First-principles data

a Ge vacancy near the interface of pseudomorphic Si0.5Ge0.5 on Si(001) (7.7 Å into the Si0.5Ge0.5 from interface 1, at a site bonded to 3 Ge + 1 Si) was studied in TASK (remark: one site in one model; one charge is only metastable; a nearby site is lower; a lower state of another sort isn't counted; the same calculation in HSE06 missed its lab check), where its transition level above valence band of Si0.5Ge0.5 (+1/0) equals -0.45 eV.